First-principles data

| Formula | Case | Method | Remark | Total magnetization per dopant atom [μB] | on-site magnetic moment of germanium [μB] | Magnetic moment on the nearest neighbors of Ge [μB] |
|---|---|---|---|---|---|---|
| heavily doped AlSb (F-43m) with 3.12% substitution of Al by Ge ([Ge] = 5.4×10²⁰ cm⁻³) | periodic doping, neutral charge state, lattice vectors held at pristine r2SCAN+rVV10 values, SOC off | LAK on r²SCAN geometries | not checked against measurements | 0.90 | 0.12 | 0.34 |